DFT results

Si, C_i–Sb_Si complex, charge +2, spin 1/2, about Cs symmetry, nucleus: Si with 1 C at 1.85 Å and 3 Si at 2.34 to 2.43 Å, 1.85 Å from the atom with the most spin by DD-PBE0 on HSE06 geometries -> atomic spin population (Voronoi partitioning) 0.022 electrons
4H-SiC, N_i–H_i complex, 4H polytype, charge +1, spin 1/2, about Cs symmetry, nucleus: C with 1 H at 1.09 Å, 1 N at 1.35 Å and 2 Si at 1.87 Å, 1.35 Å from the atom with the most spin by r²SCAN on HSE06 geometries -> atomic spin population (Voronoi partitioning) 0.147 electrons
baddeleyite-type HfO2, point defect In_Hf, charge 0, spin 1/2, about C1 symmetry, nucleus: Hf with 7 O at 2.03 to 2.27 Å, 4.68 Å from the atom with the most spin by HSE (remark: a lower, rearranged state exists) -> atomic spin population (Voronoi partitioning) 0.002 electrons, d-projected spin magnetization within the atom's PAW sphere 0.001 electrons